Calculated properties

* Na2NiO2 (R-3m): DFT-PBEsol net magnetization 0.26 μB per atom
* Co5As (Cmmm): DFT-r2SCAN (remark: doubtful: it relaxed to a cell whose proportions differ from the given one's by over 8%) net magnetization 1.48 μB per atom
* VPb2Cl6 (C2/m): PBEsol+SOC net magnetization 0.33 μB per atom
* Ti3Cu4 (I4/mmm), -2% biaxial strain in the (001) plane: DFT-HSE06 net magnetization 0.09 μB per atom
* B2 TiCo (Pm-3m), +4.5% shear strain between [001] and [110]: r2SCAN+rVV10 net magnetization 0.44 μB per atom
* Fe3Ni3Sb2As (P-6): MS0 (remark: not the ground state) net magnetization 0.80 μB per atom
* iron monoboride (Cmcm): mBEEF net magnetization 0.91 μB per atom; vs experiment: FeB (Pnma): saturation moment per atom 0.56 μB (extrapolated to 0 K)
* NbVIr2O8 (Immm): TM net magnetization 0.08 μB per atom
* TiTaZn2 (P4/mmm): SCAN+rVV10 net magnetization 0.23 μB per atom
* Mn2OsC6As6 (P-31m): DFT (LDA) net magnetization 0.67 μB per atom
* cubic perovskite calcium ferrate(IV) (Pm-3m): PBEsol+SOC net magnetization 0.67 μB per atom
* CsCl-type cobalt monosilicide, +0.5% uniaxial strain along [001]: MS0 net magnetization 0.47 μB per atom